* Hf(NEtMe)4 adsorbed on hydroxylated bixbyite In2O3(111), with 3.4 bridging OH per nm², coverage 0.56 per nm², reacted: HfC12H33N4 (with H from the surface, on O): ωB97M-V//r2SCAN+rVV10 (remark: not checked against measurements; other products may be lower) reaction energy for chemisorption from the gas, with reaction at the surface (negative = exothermic) -2.25 eV
* α-cristobalite SiO2(101) with 4.9 OCH3 per nm² and adsorbed OH, coverage 0.61 per nm², reacted: OH2 (with H from the surface, unbound): rev-vdW-DF2//r2SCAN+rVV10 (remark: not checked against measurements; other products may be lower) reaction energy for chemisorption from the gas, with reaction at the surface (negative = exothermic) -1.41 eV
* N2O adsorbate on dimerized Si0.5Ge0.5(100), 2×1 reconstruction, every dimer atom carrying exactly one Cl, coverage 0.82 per nm², reacted: split into N2 (unbound) and O (on Si), 1 N-O bond opened: HSE06-D3//r2SCAN+rVV10 (remark: not checked against measurements; one random arrangement of the alloy; other products may be lower) reaction energy for chemisorption from the gas, with reaction at the surface (negative = exothermic) -4.19 eV
* AlMe2(OiPr) adsorbed on fluorinated rutile TiO2(110), with 5.2 terminal F and 5.2 bridging F per nm², coverage 0.87 per nm², reacted: split into AlC3H7O (on F and O) and C2H6 (unbound), 2 Al-C bonds opened and 1 C-C bond formed: r2SCAN+rVV10 (remark: not checked against measurements; electrons probably enter the slab's conduction band, so it's sensitive to the cell and method; depends on the slab's thickness; counts from the monomer, though the vapour can be largely dimers; the surface is metastable, as it has a lower form; other products may be lower) reaction energy for chemisorption from the gas, with reaction at the surface (negative = exothermic) -4.57 eV
* Ge(100)-(2×1) with one OH and one H on each dimer (OH all on the same side of the row) and adsorbed C2H4, coverage 0.78 per nm², reacted: 2 of its C on 1 Ge, inserted into a surface bond, and in the surface 1 Ge-Ge bond opened: ωB97M-V//r2SCAN+rVV10 (remark: not checked against measurements; other products may be lower) reaction energy for chemisorption from the gas, with reaction at the surface (negative = exothermic) -1.06 eV
* HCOOH adsorbed on the clean m-HfO2(001) surface, coverage 0.95 per nm², reacted: split into CHO2 (on Hf) and H (on O), 1 O-H bond opened: RPBE-D3//r2SCAN+rVV10 (remark: the surface is metastable, as it has a lower form; other products may be lower) reaction energy for chemisorption from the gas, with reaction at the surface (negative = exothermic) -2.49 eV
* atomic N adsorbed on β-Si3N4(10-10) with 4.5 NH2 and 4.5 NH per nm², coverage 0.76 per nm², reacted: N2H2 (with NH2 from the surface, on Si): ωB97M-V//r2SCAN+rVV10 (remark: not checked against measurements; other products may be lower) reaction energy for chemisorption from the gas, with reaction at the surface (negative = exothermic) -2.43 eV
* CF2 on a fluorinated bixbyite Y2O3(111) slab with 9.3 surface F per nm², coverage 0.52 per nm², reacted: split into CF (on O and Y) and F (on Y), 1 C-F bond opened: ωB97M-V//r2SCAN+rVV10 (remark: not checked against measurements; one of several forms of this termination; other products may be lower) reaction energy for chemisorption from the gas, with reaction at the surface (negative = exothermic) -2.28 eV
* HBr/GaN(10-10)-(OH,H) with one OH on every top Ga and one H on every top N, coverage 1.01 per nm², reacted: split into Br (unbound) and H (on O), 1 Br-H bond opened: HSE06-D3//r2SCAN+rVV10 (remark: not checked against measurements; other products may be lower) reaction energy for chemisorption from the gas, with reaction at the surface (negative = exothermic) -1.17 eV
* SiMe3Cl adsorbed on Pt(111), with a quarter layer of O in fcc hollows (2×2), coverage 0.94 per nm², reacted: split into SiC3H9 (on O) and Cl (on Pt), 1 Si-Cl bond opened: vdW-DF2 (remark: not checked against measurements; other products may be lower) reaction energy for chemisorption from the gas, with reaction at the surface (negative = exothermic) -0.90 eV
* RuO4 adsorbed on Si(111), with one Cl on each top Si atom, coverage 0.87 per nm², reacted: split into RuO2Cl (with Cl from the surface, on Si) and 2 × O (on Si), 2 Ru-O bonds opened: HSE06-D3//r2SCAN+rVV10 (remark: not checked against measurements; other products may be lower) reaction energy for chemisorption from the gas, with reaction at the surface (negative = exothermic) -6.31 eV
* Ti(NMe2)4 adsorbed on bare rutile SnO2(110), coverage 0.78 per nm², reacted: split into TiC6H18N3 (on O and Sn) and C2H6N (on O), 1 Ti-N and 1 C-H bonds opened and 1 N-H bond formed: r2SCAN+rVV10 (remark: not checked against measurements; electrons probably enter the slab's conduction band, so it's sensitive to the cell and method; depends on the slab's thickness; other products may be lower) reaction energy for chemisorption from the gas, with reaction at the surface (negative = exothermic) -3.58 eV
* SiH2Cl2 adsorbed on bare diamond(100), with symmetric dimers (2×1), coverage 0.99 per nm², reacted: split into SiHCl2 (on C) and H (on C), 1 Si-H bond opened: HSE06-D3//r2SCAN+rVV10 (remark: the same calculation in r2SCAN+rVV10 missed its lab check; other products may be lower) reaction energy for chemisorption from the gas, with reaction at the surface (negative = exothermic) -4.29 eV